First-principles data

At the RPBE on r2SCAN geometries level, Pt_Ta in a-Ni₅₀Ta₅₀ (mean over sites) (remark: not checked against measurements; a learned potential made the glass; only 2 sites gave a value) shows a site-substitution energy against elemental bulk Pt and Ta of -1.13 eV.

At the LDA + Kubo-Greenwood on PBEsol geometries level, a random distribution of S on the Cu sublattice of cubic Cu in Fm3̄m, cubic (2.9 per 100 lattice sites, atoms at rest, averaged over directions) shows a residual resistivity ρ0 of 21.9 μΩ cm and a ρ_res/c (c = defect concentration) of 7.6 μΩ cm per % of sites.

At the LAK on r2SCAN geometries level, a Ga atom (with a share of the trapped electrons; neighbours O at 1.85, 1.85 and 1.90 Å; nearest metal Zn at 2.53 Å; 2.56 Å from the defect) at interstitial H (charge -1; as a hydroxyl; nearest metals Zn at 2.3 Å, Zn at 2.4 Å, Zn at 2.6 Å, Ga at 2.6 Å and Zn at 2.6 Å) in amorphous gallium zinc oxide with an atomic Ga:Zn ratio of 1:5 (remark: such values missed their lab check; a learned potential made the glass; metals trap two of the electrons, and in HSE06 such forms are almost never as stable as charge +1; includes a lasting rearrangement of the glass) shows a ⁷¹Ga C_Q of 8.6 MHz and an electric field gradient asymmetry parameter of 0.83.

According to r2SCAN on r2SCAN+rVV10 geometries, one CH4 molecule in a-GeS₂ (at one cell's bottleneck, in a ring of 12 Ge and 12 S atoms, centred 2.61 Å from the nearest atom of the undisturbed glass, closest contact H to S 2.55 Å) (remark: not checked against measurements; a learned potential made the glass) has an activation energy for permeation, from the gas phase to the top of the easiest path through the glass of 0.51 eV and a migration barrier from the lowest-energy site to the highest saddle point on the most favorable path through the glass of 0.62 eV.

At the r2SCAN with semicore states level, an O atom (bonded to 1 In, 1 Ga and 2 Zn at 1.88 to 2.35 Å) in amorphous phase of In-Ga-Zn-O with 1:1:4 cation stoichiometry (defect-free, quenched sample 6) (remark: such values missed their lab check; a learned potential made the glass; the sign means little, as η is near 1) shows a ¹⁷O quadrupole coupling constant (C_Q) of 3.01 MHz.

At the r2SCAN on r2SCAN+rVV10 geometries level, a C atom (bonded to 3 H and Si; one of 3 alike) of intact adsorbed SiMe3(NMe2) on (0001) face of wurtzite-structure ZnO after hydroxylation, carrying 5.6 OH bridges per nm² (coverage 0.92 per nm²) (remark: the slab has an unscreened polarization field; a bond of the surface opens) shows a ground-state q_Bader(C) of -0.80 e, an atoms-in-molecules (AIM) charge on C with the core vacancy present and its charge counted of -1.42 e, a Bader electrons gained by the adsorbate upon core-hole creation (overestimates the charge transfer) of 0.11 and a range of initial-state C 1s core-level shifts among like atoms (max − min) of 0.09 eV.

According to rev-vdW-DF2, a single Pd adatom on bare NiSi(010), in the setting Pnma, whose b is the shortest axis (remark: the same calculation in r2SCAN+rVV10 missed its lab check on metal adatoms; the thin slab distorts; the surface is metastable, as it has a lower form) has an atomic adsorption energy with respect to the isolated atom (negative means binding) of -4.859 eV.

According to RPBE on r2SCAN geometries, vacancy-mediated migration of Y in orthorhombic CMo₂ in Pbcn, orthorhombic (on Mo's site, paired with a vacancy of Mo, axes a < c < b) (remark: not checked against measurements; activation energies built on it missed their lab check) has a diffusion barrier along [001] of 3.34 eV, an upper-bound activation energy for migration in three dimensions of 3.58 eV and an E_saddle,max (solute hops) − E_min (solute–vacancy pair) of 2.79 eV.

According to r2SCAN+rVV10, the reaction O-H* + ZrI4 → O-ZrI3* + HI (first ligand exchange) on (1̄11) surface of monoclinic HfO₂, hydroxylated with 2.3 terminal and 2.3 bridging OH per nm² (1.31 nm² cell) (remark: includes a rearrangement of the surface; other bonds change too; that state lies past the path's highest saddle) has a ZPE correction to E_ads (before reaction) of 0.02 eV.

At the LAK on r2SCAN geometries level, a Ga atom (bonded to 4 O at 1.84 to 1.86 Å) in amorphous Ga-Zn oxide (Ga:Zn = 5:1) (defect-free, quenched sample 7) (remark: such values missed their lab check; a learned potential made the glass) shows a ⁷¹Ga C_Q of -18.4 MHz.

At the LDA on rescaled PBEsol geometries level, the close-packed A-step edge (square microfacet) on the (111) face of cubic Pt in Fm3̄m, cubic (unreconstructed, one layer high) (remark: not checked against measurements; not resolved from the numerical error) shows a step-step repulsion strength A (energy per length A/w² at step spacing w) of 610 meV Å.

According to r2SCAN with a full core hole, the O atom (of those within 4 Å) whose 1s level changes most at an O vacancy (charge 0) in InGaZnO₄ (amorphous, low density, 4.75 g/cm³) (remark: such values missed their lab check; a learned potential made the glass; some sites aren't minima in HSE06; some sites include a lasting rearrangement of the glass) has an E_onset(defect) − E_onset(defect-free) for the O K edge of the same atom, averaged over the 5 sites bound to 2 In and 1 Ga of -0.35 eV, an E_onset(defect) − E_onset(defect-free) for the O K edge of the same atom, averaged over the 5 sites bound to 2 In and 1 Zn of -0.39 eV, an O K-edge XAS onset shift versus the same atom in the defect-free cell, averaged over 6 sites with 1 In, 1 Ga and 1 Zn neighbours of -0.56 eV, a ⟨ΔE_centroid⟩ (O K-edge XAS, same atom with defect minus without, mean over 32 sites) of -0.01 eV, a shift of the intensity-weighted mean energy of the oxygen K-edge absorption from the same atom's defect-free value, minimum over 32 sites of -0.36 eV and a shift of the intensity-weighted mean energy of the oxygen K-edge absorption from the same atom's defect-free value, maximum over 32 sites of 0.40 eV.